Computed values

According to rev-vdW-DF2, MoReSe<sub>4</sub> in P-6m2 has a D(E) averaged from about 0.2 eV below to about 0.2 eV above E<sub>F</sub> of 0.595 states/eV per atom, a near-E<sub>F</sub> spin polarization of 9.27 % and a largest single-site spin moment (m<sub>max</sub>) of 0.281 μ_B.